DFT results

## interstitial H in amorphous InGaZnO4 of low density (5.53 g/cm³), charge -1, with H bonded to In at 1.87 Å, In at 2.16 Å, and 2.59 Å from the nearest O
r2SCAN meta-GGA results
remark: a learned potential made the glass; this method's wavenumbers just missed their lab check
top harmonic frequency among the H vibrations: 1316 cm-1
H Bader charge: -0.46 e